DFT results

When CrVO4-type indium(III) phosphate (111) (a half layer of In termination above O, from the bulk band edges) is calculated with DFT (r2SCAN), the ionization potential is 8.4 eV.
When ZnCa2AsN (001) (P21/m, monoclinic) (Ca termination above As, from the bulk band edges) is calculated with hybrid DFT (HSE06), the ionization potential is 2.6 eV.
When Ir2Ba5O10 (110) (C2221, orthorhombic) (a half layer of Ba4O2 termination above O, from the bulk band edges) is calculated with DFT (r2SCAN), the ionization potential is 2.9 eV.
We ran DFT (r2SCAN) on yttrium metaphosphate (10-1) (P21/m, monoclinic) (2 O termination above 2 O (out of P2O2), O, 2 P (out of P2O2), PO, 2 O and 2 O, from the bulk band edges) and found that its ionization potential is 10.2 eV.
When Cu2SiSe3 (001) (Cc, monoclinic) (a half layer of Se termination above 2 Se, from the bulk band edges) is calculated with hybrid DFT (HSE06), the ionization potential is 6.2 eV.
We ran r2SCAN+rVV10 on C6H4Cl2CuN2S (001) (P21/m, monoclinic) (2 H termination above a half layer of C and C2H2, from the bulk band edges) and found that its ionization potential is 5.3 eV.
We ran hybrid DFT (HSE06) on the (-111) surface of fibrous red phosphorus (P) (12 P termination above P, from the bulk band edges) and found that its ionization potential is 6.0 eV.
When Nb4SnBa6O18 (10-14) (R-3m, rhombohedral) (BaO termination above Ba, from the bulk band edges) is calculated with DFT (r2SCAN), the ionization potential is 5.0 eV.
We ran DFT (r2SCAN) on the (11-2) surface of Cu2CdGeSeS3 (Cm) (ending in Se over Ge, from the bulk band edges) and found that its ionization potential is 5.2 eV.
We ran hybrid DFT (HSE06) on ullmannite-type IrSbSe (110) (Se termination above Ir2SbSe, from the bulk band edges) and found that its ionization potential is 5.6 eV.
We ran r2SCAN+U on murdochite-type MnNi6O8 (100) (Fm-3m, cubic) (O termination above Ni4O2, from the bulk band edges) and found that its ionization potential is 5.8 eV.
We ran DFT (r2SCAN) on olivine-type HoNaGeO4 (010) (a half layer of Na termination above O, from the bulk band edges) (remark: 4f levels left out) and found that its ionization potential is 6.5 eV.
When the (100) surface of NaMnZr2F11 (C2/m) (ending in half a plane of F over F, from the bulk band edges) is calculated with r2SCAN+U, the ionization potential is 7.8 eV.
When the (20-1) surface of Ag2CrO2(PO4) (C2/m) (ending in 2 Ag over O, from the bulk band edges) is calculated with DFT (r2SCAN), the ionization potential is 6.4 eV.
When AgSrSeF (001) (P4/nmm, tetragonal) (a half layer of Ag termination above Se, from the bulk band edges) is calculated with DFT (r2SCAN), the ionization potential is 5.4 eV.
When lanthanum yttrium sulfide (001) (P21/m, monoclinic) (La termination above S, from the bulk band edges) is calculated with DFT (r2SCAN), the ionization potential is 4.8 eV.